DFT results

We ran vdW-DF3-opt1 on Hf3S2Se2Te2 [P3m1] and found that its heat of formation is -1.30 eV/atom.

We ran r2SCAN+rVV10 on Mg5NbO6 [C2/m, No. 12] (remark: doubtful: a missing or small moment may come from starting with too little spin, or none) and found that its heat of formation is -2.54 eV/atom.